Simulation summary

Ca<sub>4</sub>BiS<sub>2</sub>Br [I4/mmm, No. 139] / PBEsol / elastic tensor component C<sub>33</sub> 92.87 GPa / elastic tensor component C<sub>44</sub> 21.25 GPa / highest Γ-point phonon frequency of the simulation cell 245.5 cm^-1 / Poisson's ratio ν<sub>H</sub> in the Hill approximation 0.234 / isotropic aggregate V<sub>P</sub> 4.524 km s⁻¹ / polycrystalline shear wave velocity 2.667 km s⁻¹
SrGaSb [P3m1, No. 156] / r2SCAN / hole conductivity effective mass (directional harmonic mean) 0.262 m_0
ordered CaSe<sub>0.2</sub>S<sub>0.6</sub>Te<sub>0.2</sub> [Cm, No. 8] / PBEsol / Debye temperature (elastic) 366.8 K / hole conductivity effective mass (directional harmonic mean) 0.465 m_0
K<sub>2</sub>InBr<sub>5</sub> [C2, No. 5] / r2SCAN+D4 / computed direct band gap 3.379 eV
Cd<sub>2</sub>PtAg [Pmmm, No. 47] / optB88-vdW / E<sub>form</sub> -0.19 eV per atom
K<sub>3</sub>BO<sub>3</sub> [P6<sub>3</sub>/m, No. 176] / PBEsol / m<sub>e</sub>* 0.82 m_0
Sn7C [Pmm2] / HSE06 / lowest zone-center optical phonon frequency (negative if imaginary) 37.62 cm^-1
GeZr2S3Se3 [P3m1], +1.5% biaxial strain in the (10-10) plane, other dimensions held / rVV10 (remark: without LO-TO splitting) / highest Γ-point phonon frequency 310 cm^-1
CaAs<sub>2</sub> [P2<sub>1</sub>/m, No. 11] / PBEsol / cell length a 4.344 Å / length of lattice vector b 3.773 Å / unit-cell parameter c 8.178 Å / volumetric mass density 4.782 g/cc / mean nearest-neighbour distance 2.687 Å / ∠(a, c) of the conventional cell 100.2 degrees
Ag<sub>2</sub>CdGeS<sub>2</sub>Se<sub>2</sub> [Fmm2, No. 42] / HSE06 / computed VBM–CBM gap 1.18 eV
CrMo<sub>2</sub>Os<sub>6</sub>Si<sub>3</sub> [Immm, No. 71] / r2SCAN / lowest zone-center optical phonon frequency (negative if imaginary) -88.44 cm^-1
HfZr<sub>5</sub>Ga<sub>3</sub>N<sub>3</sub> [Cm, No. 8] / HSEsol / computed VBM–CBM gap 0.00 eV
LaTa<sub>2</sub>Ge<sub>2</sub> [I4/mmm, No. 139] / MACE-MPA-0 (machine-learned potential) / E<sub>form</sub> -0.55 eV per atom
Hf<sub>3</sub>Mo<sub>2</sub>Pd [P4/mmm, No. 123] / PBEsol / room-temperature resistivity 24.7 uOhm cm
ordered CdS<sub>0.2</sub>Se<sub>0.2</sub>Te<sub>0.6</sub> [R3m, No. 160], +1.6% strain applied along the [0001] axis / Stillinger-Weber (force field) (remark: without LO-TO splitting) / highest Γ-point phonon frequency 337 cm^-1
TaMnIrAl [F-43m, No. 216], +1.5% axial strain along [111] at fixed cross-section / HSE06 / mean nearest-neighbour distance 2.632 Å / min. Ir–1NN distance 2.633 Å / maximum distance from Ir to its first-shell neighbors 2.669 Å
CsAgMgTe<sub>2</sub> [I-4m2, No. 119], +3% axial strain along [100] at fixed cross-section / r2SCAN / static k value 10.2
HfAuCuIn [F-43m, No. 216] / PET-OMat-S (machine-learned potential) / lowest zone-center optical phonon frequency (negative if imaginary) 101.2 cm^-1
ordered Ba<sub>0.5</sub>Sr<sub>0.25</sub>Ca<sub>0.25</sub> [P4mm, No. 99] / PBEsol / ρλ perpendicular to the c-axis 45.89 10⁻¹⁶ Ω m² / ρ × λ parallel to the c axis 42.06 10⁻¹⁶ Ω m² / Poisson's ratio ν<sub>H</sub> in the Hill approximation 0.273
CdSbBr [P2<sub>1</sub>/m, No. 11] / PET-OMAD-S+D3(BJ) (machine-learned potential) / Poisson's ratio ν<sub>H</sub> in the Hill approximation 0.294
CaNiLiGa [R3m, No. 160] / PBEsol / V/N 18.2 Å3/atom
Al6PSb5 [P3m1] / PET-MAD-S 1.6 (machine-learned potential) / E<sub>form</sub> -0.28 eV per atom
LiBaScP<sub>2</sub> [I-4m2, No. 119] / MACE-MPA-0 (machine-learned potential) / E<sub>form</sub> -1.11 eV per atom
Hf2ZrSSe5 [P3m1] / rVV10 / E<sub>form</sub> -1.36 eV per atom